Calculated properties

Compound; Space group; System; Method; Remark; Result
ZrPd2; I4/mmm; r2SCAN structure; hybrid DFT (HSE06); the lattice has imaginary phonons at 295 K in one or more functionals; "ρλ along the a axis at constant λ 10.8 ×10⁻¹⁶ Ω m²; ρ₀λ product along c (constant mean free path approximation) 22.9 ×10⁻¹⁶ Ω m²; ratio λ/⟨σ⟩ of mean free path to direction-averaged conductivity (constant λ) 13.1 ×10⁻¹⁶ Ω m²"
CH3NC(CH3)NCH2 on the Al/Ni-terminated (110) surface of NiAl; -; -; detailed balance with unit sticking on RPBE//rev-vdW-DF2; the same calculation in rev-vdW-DF2 missed its lab check on binding energies; "log10 of the desorption rate constant in s⁻¹ at 200 °C 9.6; log10 of the desorption rate constant in s⁻¹ at 300 °C 11.2; log10 of the desorption rate constant in s⁻¹ at 400 °C 12.3"
Mo on Ru's site in amorphous Ru50Zr50; -; mean over sites; DFT (r2SCAN); "not checked against measurements; a learned potential made the glass"; formation energy of the substitutional atom, bulk Mo and Ru references 1.33 eV
pseudomorphic Ru on Ir(100); -; -; RPBE; the same calculation in r2SCAN+rVV10 missed its lab check on wetting; "formation energy per atom of monolayer 1 relative to the unstrained bulk metal (negative = wetting) 0.17 eV; formation energy per atom of monolayer 2 relative to the unstrained bulk metal 0.02 eV; formation energy per atom of monolayer 3 relative to the unstrained bulk metal 0.13 eV; γ(1 ML/substrate) − γ(bare substrate), with μ_metal = E_bulk 0.36 J/m²; binding energy per atom of the first monolayer relative to free atoms (positive = bound) 5.81 eV; energy cost per atom of placing the first monolayer in the second layer, with the substrate's top layer above it -0.32 eV"
one Zn interstitial in carbon-doped oxide (SiCOH) with one in four bridges being CH2; -; in charge state 0, mean value across supercells; PBEsol on r2SCAN geometries; "not checked against measurements; the glass is a bond-switching model"; energy barrier to migrate 10 Å from the most stable site 2.57 eV
monoclinic ZrO2; -; Cu-for-Zr substitution, charge 0, spin 1/2, about C1 symmetry, nucleus: Zr with 7 O at 2.05 to 2.28 Å, 2.11 Å from the atom with the most spin; r2SCAN on HSE06 geometries; "hardly checked against measurements for such a metal; the isotropic part is numerically unsure by about 3 MHz; the isotropic part lacks core polarization; in a test radical the isotropic part was over 25% off the all-electron value"; ⁹¹Zr isotropic hyperfine coupling constant 11.8 MHz
amorphous In-Ga mixed oxide with a molar In-to-Ga ratio of 1:1; -; "O atom (of a hydroxyl; neighbours In at 2.17 Å (which has 6 O), In at 2.29 Å (7 O), In at 2.31 Å (5 O); H at 0.979 Å; 0.98 Å from the defect) at interstitial H (charge -1; as a hydroxyl; nearest metals In at 2.4 Å, Ga at 2.5 Å, In at 2.5 Å, In at 2.7 Å and Ga at 3.0 Å)"; DFT (r2SCAN); "such values missed their lab check; a learned potential made the glass; metals trap two of the electrons, and in HSE06 such forms are almost never as stable as charge +1; includes a lasting rearrangement of the glass"; "nuclear quadrupole coupling constant C_Q of ¹⁷O -5.28 MHz; η_Q 0.50"
ZrO2:Sc (Pca2₁, 6.25% cation-site substitution, 1.56% of O sites vacant for charge balance); -; fully relaxed Zr30Sc2O63 supercell, one special quasi-random structure; DFT (r2SCAN); not checked against measurements; "cell parameter a 5.276 Å; b-axis length 5.071 Å; c 5.108 Å"